First-principles data

According to HSE06, Cd4S3Te (Cm) (remark: without LO-TO splitting) has a highest-frequency Γ mode without LO–TO splitting of 278 cm⁻¹.